First-principles data

PBEsol gives Zr₄Al₇B (space group P-6m2, #187) a cell volume per atom of 17 Å3/atom.